DFT results

| Formula | Symmetry | Method | Remark | Result |
|---|---|---|---|---|
| Rb3Ca2CuCl9 | C2/m | r2SCAN+rVV10 | - | formation energy -2.21 eV atom⁻¹ |
| Al$_3$CoNiRhZr$_3$ | P$\bar{6}$, No. 174 | r²SCAN | - | magnetization M 0.07 Bohr magnetons per atom |
| Ag$_2$Bi$_2$CsRb$_3$ | Pm, No. 6 | r2SCAN shifted to the HSE06 gap with spin–orbit coupling | - | calculated absorption onset relative to the band gap 0.40 eV; E$_{onset}$ (direct absorption, α = 10/μm) 1.87 eV; direct absorption coefficient at 589 nm 23 per μm; maximum theoretical PV efficiency for a 0.5-micrometer-thick absorber (direct absorption only) 21.6 % |
| LaNi$_6$Zn$_6$ | Immm, No. 71 | r²SCAN | - | elastic constant C$_{11}$ 219 GPa; elastic constant C$_{12}$ 88.8 GPa; elastic constant C$_{13}$ 91.6 GPa; elastic constant C$_{22}$ 251 GPa; elastic constant C$_{23}$ 60.6 GPa; elastic constant C$_{33}$ 239 GPa |
| Tl4CoBr6 | Cc | r2SCAN+U+rVV10 | - | 6s orbital population per Tl atom (occupied states) 1.9; VBM-referenced center of mass of the occupied Tl 6s partial DOS -3.60 eV; 6p orbital population per Tl atom (occupied states) 0.8; 3d orbital population per Co atom (occupied states) 7.3; VBM-referenced center of mass of the occupied Co 3d partial DOS -3.70 eV; 4p orbital population per Br atom (occupied states) 5.4 |
| Cl$_{10}$LiNb$_2$OTe$_4$ | P1, No. 1 | r2SCAN+rVV10 | - | average Bader charge of Li 0.91 e; average Bader charge of Nb 2.53 e; average Bader charge of O -1.05 e; average Bader charge of Te 0.25 e; average Bader charge of Cl -0.59 e |
| O$_{13}$Pb$_4$Sb$_3$Tl | R3m, No. 160 | r²SCAN | - | thallium electric field gradient (V$_{zz}$) 8.58 ×10²¹ V/m²; η of the EFG at Tl 0.00; antimony electric field gradient (V$_{zz}$) -11.8 ×10²¹ V/m²; η of the EFG at Sb 0.03; magnitude of the Sb quadrupole coupling constant 154 MHz; highest Sb NQR frequency 46.3 MHz |
| Au$_6$CuIn$_2$ | P4$_2$/mnm, No. 136 | r²SCAN | - | copper 3d density of states at the Fermi energy per eV per copper atom 0.076; gold 5d density of states at the Fermi energy per eV per gold atom 0.066; indium 5s density of states at the Fermi energy per eV per indium atom 0.094; indium 5p density of states at the Fermi energy per eV per indium atom 0.34 |
| Cu$_2$Dy$_2$In | P4/mbm, No. 127 | r²SCAN | - | bulk modulus 80 GPa |
| S$_3$SnTl | P$\bar{1}$, No. 2 | r2SCAN+rVV10 | - | formation energy -0.44 eV atom⁻¹ |
| Sc4NiGe8 | Pmm2 | r²SCAN | - | Re(ε) at 633 nm 0.13; imaginary relative permittivity (2nk) at 633 nm 22 |
| Bi$_3$C$_3$Sc$_4$Y$_2$ | C2/c, No. 15 | r²SCAN | - | formation energy -0.76 eV atom⁻¹ |
| Ni$_2$Sc | Fd$\bar{3}$m, No. 227 | r²SCAN | - | average Bader charge of Sc 1.50 e; average Bader charge of Ni -0.75 e |
| HoO$_4$Ta | P2/c, No. 13 | r²SCAN | - | bulk modulus 164 GPa |
| Ag$_3$InS$_4$Ti | P$\bar{4}$3m, No. 215 | r2SCAN+rVV10 | elastically unstable | elastic constant C$_{11}$ 62.6 GPa; elastic constant C$_{12}$ 28.8 GPa; elastic constant C$_{44}$ -1.0 GPa |
| A15 GeMo$_3$ | - | r²SCAN | - | DOS at the Fermi level 0.46 per eV per atom |
| S$_6$SbTl$_3$Y$_2$ | C2/m, No. 12 | r2SCAN+rVV10 | - | energy spacing of the two uppermost valence bands 0.53 eV |
| C$_{15}$H$_{16}$INO$_3$ | P2$_1$, No. 4 | r2SCAN+rVV10 shifted to the HSE06 gap | - | refractive index n (λ → ∞) 1.72; high-frequency dielectric constant 2.95; optical constant n at 589 nm 1.75; birefringence Δn at long wavelengths 0.103; birefringence (λ = 589 nm) 0.112; Abbe value 33 |
| La3AlGe2 | Pnma | r²SCAN | - | average Bader charge of La 1.20 e; average Bader charge of Al 0.49 e; average Bader charge of Ge -2.05 e |
| BaP$_2$Pb$_2$ | R$\bar{3}$m, No. 166 | r2SCAN+rVV10 | - | electron effective mass in the ab plane 0.13 m₀; electron effective mass along c 0.75 m₀ |
| Mg5Sn2Ge2 | Cmce | r²SCAN | - | 5s orbital population per Sn atom (occupied states) 1.8; mean energy of the filled tin 5s states measured from the Fermi level -7.29 eV; 5p orbital population per Sn atom (occupied states) 3.5; mean energy of the filled tin 5p states measured from the Fermi level -2.60 eV; 4s orbital population per Ge atom (occupied states) 1.7; mean energy of the filled germanium 4s states measured from the Fermi level -8.95 eV |
| CoH$_6$Li$_4$ | P4/mnc, No. 128 | r²SCAN | - | volume 8.3 A^3/atom |
| CrCs$_2$O$_4$Rb | C2, No. 5 | r2SCAN+U | - | calculated band gap 0.63 eV |
| AsBaSe$_2$ | C2, No. 5 | r2SCAN+rVV10 | - | elastic constant C$_{46}$ 0.6 GPa |